F on a 3-fold site in a 3 nm HfO2 film over a 1.45 nm SiO2 interfacial layer with a −0.14 V dipole layer by HSE06 trap levels in a Markov noise model with charge-sheet steps => log₁₀ RTN (µV) 2.25